{"formula": "cobalt nickel silicide (CoNi5Si6)", "sg": "Pmm2", "xc": "PET-OMat-S (machine-learned potential)", "remark": "without LO-TO splitting", "highest Γ-point phonon frequency [cm^-1]": 416}
{"formula": "titanium niobium ruthenium nitride (Ti2NbRuN4)", "sg": "P-6m2", "xc": "PET-OMat-S (machine-learned potential)", "remark": "without LO-TO splitting", "highest Γ-point phonon frequency [cm^-1]": 588}
{"formula": "cadmium tin chloride (CdSnCl6)", "sg": "P312", "xc": "DFT-r2SCAN", "remark": "without LO-TO splitting", "highest Γ-point phonon frequency [cm^-1]": 312}
{"formula": "cobalt niobium silicide (CoNb2Si2)", "sg": "C2/m", "xc": "PET-OMat-S (machine-learned potential)", "remark": "without LO-TO splitting", "highest Γ-point phonon frequency [cm^-1]": 472}
{"formula": "MgBePb4S6", "sg": "Cm", "xc": "PET-MAD-S 1.6 (machine-learned potential)", "remark": "without LO-TO splitting", "highest Γ-point phonon frequency [cm^-1]": 521}
{"formula": "intermetallic TiTaCr", "sg": "Imma", "xc": "DFT-PBEsol", "remark": "without LO-TO splitting", "highest Γ-point phonon frequency [cm^-1]": 392}
{"formula": "intermetallic MgZrPd", "sg": "P-62m", "xc": "DFT-PBEsol", "remark": "without LO-TO splitting", "highest Γ-point phonon frequency [cm^-1]": 321}
{"formula": "intermetallic Ca2PdAu3Cd2", "sg": "P3m1", "xc": "MACE-MPA-0 (machine-learned potential)", "remark": "without LO-TO splitting", "highest Γ-point phonon frequency [cm^-1]": 175}